DFT results

At the PET-MAD-S 1.6 (machine-learned potential) level, NaHf2N3 (P-3m1) (+1% biaxial strain in the (0001) plane) shows a softest optical mode frequency at q = 0 (negative if unstable) of 66.66 cm-1.
According to MACE-MPA-0 (machine-learned potential), NaZnCl₃ (R3̄, rhombohedral) has a bulk modulus K of 29 GPa.
According to AM05, Cu₂Pt₃ (P3̄m1, trigonal) has a ΔEf of 0.18 eV atom⁻¹.
According to PBEsol+U, Ba₂HfOS₃ (Immm, orthorhombic) has a polycrystalline shear wave velocity of 2.585 km s⁻¹ and a θD from the mean sound velocity of 299.7 K.